Calculated properties

When CsCdMnCl5 (C2/c) is calculated with r2SCAN+U+rVV10, the hole effective mass at 3° from the normal to the bc plane is 1.3 mₑ and the effective mass of holes at 3° to the c-axis is 6.3 mₑ.
When C₅H₄CuN₂O₄ (P2₁/c, monoclinic) is calculated with r2SCAN+rVV10, the m_h* (∥ b) is 1.8 mₑ and the hole effective mass along the c axis is 2.0 mₑ.
When Cu2 K2 Np1 Se4 (C2/m, monoclinic) is calculated with r2SCAN+rVV10, the m_h* (∥ b) is 0.36 mₑ and the a-axis hole effective mass is 5.9 mₑ.
When Na2SrZn2O4 (C2/m) is calculated with r2SCAN meta-GGA, the m_h at 15° to [100] is 2.1 mₑ, the m_h* (∥ b) is 3.9 mₑ and the hole effective mass at 15° from the normal to the ab plane is 4.5 mₑ.
When Bi3 K3 Pu1 S8 (R3̄m, rhombohedral) is calculated with r2SCAN+rVV10, the basal-plane hole effective mass is 3.4 mₑ and the hole effective mass along the c axis is 14 mₑ.
When Cd1 Cu2 S2 Se2 Si1 (C2, monoclinic) is calculated with r2SCAN meta-GGA, the hole effective mass at 17° from the normal to the ab plane is 0.71 mₑ, the m_h* (∥ b) is 0.94 mₑ and the m_h at 17° to [100] is 1.8 mₑ.
We ran r2SCAN+rVV10 on KLiSbCl6 (P-31c) and found that its basal-plane hole effective mass is 20 mₑ.
When Na2TlSbBr6 (R3) is calculated with r2SCAN+rVV10, the basal-plane hole effective mass is 0.88 mₑ and the hole effective mass along the c axis is 0.89 mₑ.
When Ba3CaPu2O9 (P-3m1) is calculated with r2SCAN meta-GGA, the basal-plane hole effective mass is 14 mₑ and the hole effective mass along the c axis is 9.2 mₑ.
When C6H8KNO4 (C2/c) is calculated with r2SCAN+rVV10, the effective mass of holes at 10° to the c-axis is 29 mₑ and the m_h* (∥ b) is 45 mₑ.
When C11H11BrO2S (Cc) is calculated with r2SCAN+rVV10, the m_h* (∥ b) is 2.5 mₑ and the m*_h (7° off [101]) is 16 mₑ.
We ran r2SCAN+rVV10 on PdPaI6 (C2/m) and found that its effective mass of holes at 2° to the c-axis is 0.39 mₑ, its m_h* (∥ b) is 4.4 mₑ and its hole effective mass at 2° from the normal to the bc plane is 39 mₑ.
When F7 K3 Mg2 (I4/mmm, tetragonal) is calculated with r2SCAN meta-GGA, the basal-plane hole effective mass is 9.1 mₑ and the hole effective mass along the c axis is 8.9 mₑ.
When FrVMo2O8 (P-3m1) is calculated with r2SCAN+U, the basal-plane hole effective mass is 3.8 mₑ.
When C4H6CdO6 (P-1) is calculated with r2SCAN+rVV10, the effective hole mass along a direction 19 degrees from the crystallographic b axis is 6.1 mₑ, the m*_h (23° off [101̄]) is 6.6 mₑ and the hole effective mass at 27° from the normal to the bc plane is 19 mₑ.
When C14H8N2O4 (Pc) is calculated with r2SCAN+rVV10, the m_h* (∥ b) is 1.0 mₑ.
We ran r2SCAN meta-GGA on Al1 Ca1 F6 K1 (Imma, orthorhombic) and found that its m_h* (∥ b) is 9.8 mₑ, its a-axis hole effective mass is 20 mₑ and its hole effective mass along the c axis is 24 mₑ.
When ordered Rb₀.₅K₁.₅MnF₆ (P4̄m2, tetragonal) is calculated with r2SCAN+U, the basal-plane hole effective mass is 9.4 mₑ.
When C21H15BiO6 (R3) is calculated with r2SCAN+rVV10, the hole effective mass along the c axis is 1.3 mₑ.
We ran r2SCAN+rVV10 on Tl4Sm3DyS8 (R-3m) and found that its basal-plane hole effective mass is 0.54 mₑ and its hole effective mass along the c axis is 0.21 mₑ.
When YBiFe2O6 (R3) is calculated with r2SCAN+U, the basal-plane hole effective mass is 1.8 mₑ and the hole effective mass along the c axis is 2.7 mₑ.
We ran r2SCAN+rVV10 on C2 I1 K1 N2 (C2/m, monoclinic) and found that its m_h* (∥ b) is 0.81 mₑ, its m_h at 3° to [100] is 2.9 mₑ and its hole effective mass at 3° from the normal to the ab plane is 36 mₑ.
When Cl6 Na1 Pb2 Tl1 (R3, rhombohedral) is calculated with r2SCAN+rVV10, the basal-plane hole effective mass is 0.79 mₑ and the hole effective mass along the c axis is 1.1 mₑ.
We ran r2SCAN meta-GGA on Ba1 O4 Rh2 (Pmmn, orthorhombic) and found that its m_h* (∥ b) is 6.2 mₑ, its a-axis hole effective mass is 6.7 mₑ and its hole effective mass along the c axis is 10 mₑ.